First-principles data

| crystal | space group | functional | electron effective mass m* [m₀] |
|---|---|---|---|
| Rb4CdAsP | R3m | r2SCAN+D3(BJ) | 0.27 |